Computed values

Task: estimate the DFT-r2SCAN result for CaLaPd4Si4 in P4/mmm (remark: metallic, and in good metals electrons carry most of the heat).
Answer: Pugh's ratio B/G 2.31, v_l 5.35 km/s, transverse elastic wave velocity v_t 2.81 km/s, mean sound speed 3.14 km/s, Θ_D 357 K and minimum lattice contribution to the thermal conductivity 0.89 W/m·K

Task: estimate the DFT-r2SCAN result for Ga3Zn in P4/mmm, No. 123 (remark: metallic, and in good metals electrons carry most of the heat).
Answer: Pugh's ratio B/G 9.99, v_l 3.26 km/s, transverse elastic wave velocity v_t 0.97 km/s, mean sound speed 1.10 km/s, Θ_D 128 K and minimum lattice contribution to the thermal conductivity 0.44 W/m·K

Task: estimate the DFT-r2SCAN result for PtRh2Zr in P4/mmm, No. 123 (remark: metallic, and in good metals electrons carry most of the heat).
Answer: Pugh's ratio B/G 1.84, v_l 5.56 km/s, transverse elastic wave velocity v_t 3.12 km/s, mean sound speed 3.47 km/s, Θ_D 415 K and minimum lattice contribution to the thermal conductivity 1.1 W/m·K

Q: What does r2SCAN+rVV10 give for C4H12Cl2FeO4 in P2_1/c, No. 14?
A: The Pugh's ratio B/G is 1.75, the v_l is 4.06 km/s, the transverse elastic wave velocity v_t is 2.31 km/s, the mean sound speed is 2.57 km/s, the Θ_D is 361 K and the minimum lattice contribution to the thermal conductivity is 1.1 W/m·K.

Task: estimate the DFT-r2SCAN result for PtAgF6 in C2/c, No. 15.
Answer: Pugh's ratio B/G 3.60, v_l 2.95 km/s, transverse elastic wave velocity v_t 1.33 km/s, mean sound speed 1.50 km/s, Θ_D 188 K and minimum lattice contribution to the thermal conductivity 0.55 W/m·K

Q: What does r2SCAN+rVV10 give for NdK2P2S7 in P2_1/c, No. 14?
A: The Pugh's ratio B/G is 2.18, the v_l is 3.81 km/s, the transverse elastic wave velocity v_t is 2.03 km/s, the mean sound speed is 2.27 km/s, the Θ_D is 231 K and the minimum lattice contribution to the thermal conductivity is 0.51 W/m·K.

Q: What does r2SCAN+U give for Cs4Co3F10 in P-1?
A: The Pugh's ratio B/G is 2.38, the v_l is 3.51 km/s, the transverse elastic wave velocity v_t is 1.82 km/s, the mean sound speed is 2.04 km/s, the Θ_D is 230 K and the minimum lattice contribution to the thermal conductivity is 0.57 W/m·K.

Task: estimate the DFT-r2SCAN result for TiMgN2 in I4_1/amd, No. 141.
Answer: Pugh's ratio B/G 1.34, v_l 10.4 km/s, transverse elastic wave velocity v_t 6.34 km/s, mean sound speed 7.00 km/s, Θ_D 978 K and minimum lattice contribution to the thermal conductivity 2.8 W/m·K

Q: What does r2SCAN+rVV10 give for Bi4Se3S3 in Pmc2_1, No. 26?
A: The Pugh's ratio B/G is 2.11, the v_l is 2.83 km/s, the transverse elastic wave velocity v_t is 1.52 km/s, the mean sound speed is 1.70 km/s, the Θ_D is 170 K and the minimum lattice contribution to the thermal conductivity is 0.37 W/m·K.

Q: What does r2SCAN+rVV10 give for C32H26N2O2S4 in P-1, No. 2?
A: The Pugh's ratio B/G is 2.41, the v_l is 3.47 km/s, the transverse elastic wave velocity v_t is 1.80 km/s, the mean sound speed is 2.01 km/s, the Θ_D is 278 K and the minimum lattice contribution to the thermal conductivity is 0.85 W/m·K.

Q: What does DFT-r2SCAN give for BaZn(CN2)2 in Pbca?
A: The Pugh's ratio B/G is 2.33, the v_l is 4.44 km/s, the transverse elastic wave velocity v_t is 2.32 km/s, the mean sound speed is 2.60 km/s, the Θ_D is 312 K and the minimum lattice contribution to the thermal conductivity is 0.82 W/m·K.

Task: estimate the DFT-r2SCAN result for GaNiLaCa in Amm2, No. 38 (remark: metallic, and in good metals electrons carry most of the heat).
Answer: Pugh's ratio B/G 2.98, v_l 3.58 km/s, transverse elastic wave velocity v_t 1.73 km/s, mean sound speed 1.94 km/s, Θ_D 198 K and minimum lattice contribution to the thermal conductivity 0.46 W/m·K

Q: What does DFT-r2SCAN give for Fe2Er2Si2C in C2/m, No. 12 (remark: metallic, and in good metals electrons carry most of the heat)?
A: The Pugh's ratio B/G is 1.38, the v_l is 5.25 km/s, the transverse elastic wave velocity v_t is 3.19 km/s, the mean sound speed is 3.52 km/s, the Θ_D is 423 K and the minimum lattice contribution to the thermal conductivity is 1.1 W/m·K.

Q: What does DFT-r2SCAN give for FeNbTa in Ima2, No. 46 (remark: metallic, and in good metals electrons carry most of the heat)?
A: The Pugh's ratio B/G is 3.28, the v_l is 4.86 km/s, the transverse elastic wave velocity v_t is 2.26 km/s, the mean sound speed is 2.55 km/s, the Θ_D is 302 K and the minimum lattice contribution to the thermal conductivity is 0.83 W/m·K.

Q: What does DFT-r2SCAN give for Al2Zr2Hf in P4/mbm, No. 127 (remark: metallic, and in good metals electrons carry most of the heat)?
A: The Pugh's ratio B/G is 1.49, the v_l is 5.68 km/s, the transverse elastic wave velocity v_t is 3.38 km/s, the mean sound speed is 3.74 km/s, the Θ_D is 408 K and the minimum lattice contribution to the thermal conductivity is 0.93 W/m·K.

Task: estimate the DFT-r2SCAN result for half-Heusler IrZrAs in F-43m, No. 216.
Answer: Pugh's ratio B/G 2.51, v_l 5.01 km/s, transverse elastic wave velocity v_t 2.56 km/s, mean sound speed 2.86 km/s, Θ_D 319 K and minimum lattice contribution to the thermal conductivity 0.79 W/m·K

Task: estimate the DFT-r2SCAN result for FeZr3Hf3Te2 in P-62m, No. 189 (remark: metallic, and in good metals electrons carry most of the heat).
Answer: Pugh's ratio B/G 1.89, v_l 4.58 km/s, transverse elastic wave velocity v_t 2.55 km/s, mean sound speed 2.84 km/s, Θ_D 307 K and minimum lattice contribution to the thermal conductivity 0.71 W/m·K

Q: What does r2SCAN+rVV10 give for C12H26N8O10Pt in P-1, No. 2?
A: The Pugh's ratio B/G is 2.11, the v_l is 3.61 km/s, the transverse elastic wave velocity v_t is 1.95 km/s, the mean sound speed is 2.17 km/s, the Θ_D is 313 K and the minimum lattice contribution to the thermal conductivity is 0.98 W/m·K.

Task: estimate the DFT-r2SCAN result for SrMg11Rh in C2/m (remark: metallic, and in good metals electrons carry most of the heat).
Answer: Pugh's ratio B/G 2.10, v_l 5.18 km/s, transverse elastic wave velocity v_t 2.80 km/s, mean sound speed 3.12 km/s, Θ_D 326 K and minimum lattice contribution to the thermal conductivity 0.74 W/m·K

Q: What does DFT-r2SCAN give for Zr6CoSb2 in P-62m (remark: metallic, and in good metals electrons carry most of the heat)?
A: The Pugh's ratio B/G is 1.73, the v_l is 5.41 km/s, the transverse elastic wave velocity v_t is 3.09 km/s, the mean sound speed is 3.44 km/s, the Θ_D is 369 K and the minimum lattice contribution to the thermal conductivity is 0.84 W/m·K.

Q: What does DFT-r2SCAN give for InTi4PN2 in P-6m2, No. 187 (remark: metallic, and in good metals electrons carry most of the heat)?
A: The Pugh's ratio B/G is 1.50, the v_l is 7.51 km/s, the transverse elastic wave velocity v_t is 4.46 km/s, the mean sound speed is 4.94 km/s, the Θ_D is 622 K and the minimum lattice contribution to the thermal conductivity is 1.6 W/m·K.

Task: estimate the DFT-r2SCAN result for Al22GdO34 in P-1, No. 2.
Answer: Pugh's ratio B/G 2.25, v_l 8.67 km/s, transverse elastic wave velocity v_t 4.58 km/s, mean sound speed 5.12 km/s, Θ_D 692 K and minimum lattice contribution to the thermal conductivity 2.0 W/m·K

Task: estimate the DFT-r2SCAN result for Ba3NiC3N3 in P6_3/m, No. 176 (remark: metallic, and in good metals electrons carry most of the heat).
Answer: Pugh's ratio B/G 2.37, v_l 4.28 km/s, transverse elastic wave velocity v_t 2.22 km/s, mean sound speed 2.49 km/s, Θ_D 268 K and minimum lattice contribution to the thermal conductivity 0.63 W/m·K

Q: What does DFT-r2SCAN give for CrBa3N3 in P6_3/m, No. 176 (remark: metallic, and in good metals electrons carry most of the heat)?
A: The Pugh's ratio B/G is 1.64, the v_l is 3.48 km/s, the transverse elastic wave velocity v_t is 2.02 km/s, the mean sound speed is 2.24 km/s, the Θ_D is 233 K and the minimum lattice contribution to the thermal conductivity is 0.51 W/m·K.